With r2SCAN+rVV10, we obtain for one HCl molecule in low-density amorphous SiO2 network (one amorphous cell, at its Si8O8 ring bottleneck, nearest atom 2.79 Å from the center in the gas-free matrix, minimum penetrant–matrix distance H–O 1.77 Å) (remark: the glass is a bond-switching model; the top is approximate, as no saddle converged) a jump length across the barrier of 4.6 angstrom, a max net atomic shift over the hop (glass atoms only) of 0.1 angstrom, an energy barrier for that single jump from its higher-energy side at coarser settings of 0.28 eV and an energy barrier for that single jump from its lower-energy side at coarser settings of 0.35 eV.
Calculations on one HCl molecule in hydrogenated amorphous silicon carbon nitride (SiCN:H) with 39 at.% H (model composition Si36N22C28H54) (site: one cell's bottleneck, ring: 9 Si, 6 C, 3 N, center to nearest atom of undisturbed glass: 2.03 Å, shortest contact: H–C 1.95 Å) with r2SCAN+rVV10 (remark: the glass is a bond-switching model; for the intact gas, which may also react with the glass; the top is approximate, as no saddle converged) yield a jump length across the barrier of 5.0 angstrom, a max net atomic shift over the hop (glass atoms only) of 1.5 angstrom, an energy barrier for that single jump from its higher-energy side at coarser settings of 0.27 eV and an energy barrier for that single jump from its lower-energy side at coarser settings of 0.77 eV.
With r2SCAN+rVV10, we obtain for one H2O molecule in amorphous Si28B6P4O75 (BPSG, 3 B : 2 P : 14 Si) (at the diffusion bottleneck of one supercell, ring containing 7 Si, 1 B, 3 P and 11 O, centred 2.12 Å from the nearest atom of the undistorted network, closest approach H···O 1.80 Å) (remark: the glass is a bond-switching model) a jump length across the barrier of 3.5 angstrom, a max net atomic shift over the hop (glass atoms only) of 0.3 angstrom, an energy barrier for that single jump from its higher-energy side at coarser settings of 0.23 eV and an energy barrier for that single jump from its lower-energy side at coarser settings of 0.49 eV.
Calculations on one He atom in a-SiO2 (1 OH per 6 Si, Si36O75H6 supercell) (bottleneck site of one supercell, within a ring formed by 11 Si and 11 O atoms, centred 1.54 Å from the closest atom of the undistorted network, shortest contact He···H = 1.78 Å) with r2SCAN+rVV10 (remark: the glass is a bond-switching model) yield a jump length across the barrier of 3.1 angstrom, a max net atomic shift over the hop (glass atoms only) of 0.3 angstrom, an energy barrier for that single jump from its higher-energy side at coarser settings of 0.03 eV and an energy barrier for that single jump from its lower-energy side at coarser settings of 0.23 eV.
With r2SCAN+rVV10, we obtain for one H2 molecule in carbon-doped oxide (SiCOH) with one CH3 per Si (amorphous Si22C22O33H66 model) (at the limiting aperture of a single model cell, centered 1.74 Å from the closest atom of the undeformed glass, with a nearest contact of 2.20 Å from diffusant H to network H) (remark: the glass is a bond-switching model) a jump length across the barrier of 4.1 angstrom, a max net atomic shift over the hop (glass atoms only) of 1.1 angstrom, an energy barrier for that single jump from its higher-energy side at coarser settings of 0.11 eV and an energy barrier for that single jump from its lower-energy side at coarser settings of 0.13 eV.
Calculations on one HF molecule in hydrogenated amorphous silicon carbide (SiC:H) with 42% H (modelled as Si40C44H60) (at one cell's bottleneck, in a ring of 12 Si and 12 C atoms, centred 1.52 Å from the nearest atom of the undisturbed glass, closest contact H to H 1.15 Å) with r2SCAN+rVV10 (remark: the glass is a bond-switching model) yield a jump length across the barrier of 4.1 angstrom, a max net atomic shift over the hop (glass atoms only) of 0.3 angstrom, an energy barrier for that single jump from its higher-energy side at coarser settings of 0.68 eV and an energy barrier for that single jump from its lower-energy side at coarser settings of 1.00 eV.
With r2SCAN+rVV10, we obtain for one Ar atom in organosilicate glass (SiCOH) with two methyl groups to three Si (modelled as Si27C18O45H54) (at one cell's bottleneck, centred 1.71 Å from the nearest atom of the undisturbed glass, closest contact Ar to H 2.58 Å) (remark: the glass is a bond-switching model) a jump length across the barrier of 5.0 angstrom, a max net atomic shift over the hop (glass atoms only) of 0.5 angstrom, an energy barrier for that single jump from its higher-energy side at coarser settings of 0.11 eV and an energy barrier for that single jump from its lower-energy side at coarser settings of 0.17 eV.